## Ti4C3P (#166)
r²SCAN results
principal EFG component V_zz at the P site: -3.69 ×10²¹ V/m²
EFG asymmetry parameter η at the P site: 0.00

## BaCa2WN4 (Pmn21)
r²SCAN results
principal EFG component V_zz at the Ba site: 7.42 ×10²¹ V/m²
EFG asymmetry parameter η at the Ba site: 0.60
abs(C_Q) for Ba: 42.3 MHz
position of the highest-frequency peak in the barium NQR spectrum: 22.4 MHz
principal EFG component V_zz at the Ca site: 1.84 ×10²¹ V/m²
EFG asymmetry parameter η at the Ca site: 0.61

## V6CrMn2 (#12)
r²SCAN results
principal EFG component V_zz at the Cr site: 0.82 ×10²¹ V/m²
EFG asymmetry parameter η at the Cr site: 0.51
abs(C_Q) for Cr: 2.99 MHz
position of the highest-frequency peak in the chromium NQR spectrum: 1.56 MHz
principal EFG component V_zz at the Mn site: 2.44 ×10²¹ V/m²
EFG asymmetry parameter η at the Mn site: 0.09

## TiNbVZn (P4mm)
r²SCAN results
principal EFG component V_zz at the Ti site: 0.82 ×10²¹ V/m²
EFG asymmetry parameter η at the Ti site: 0.00
abs(C_Q) for Ti: 4.92 MHz
position of the highest-frequency peak in the titanium NQR spectrum: 1.05 MHz
principal EFG component V_zz at the Nb site: 6.37 ×10²¹ V/m²
EFG asymmetry parameter η at the Nb site: 0.00